HSE06 gives As on Ga's site with added H near the interface of Al2O3 on cation-terminated In0.5Ga0.5As(001) (0.6 Å into the In0.5Ga0.5As from interface 1, the upper cation-terminated (001) face of In0.5Ga0.5As against Al2O3) (remark: one site in one model; one charge is only metastable; the passivant doesn't stay bonded at the defect; this method missed its lab check) a transition level above valence band of In0.5Ga0.5As (0/-1) of 1.07 eV.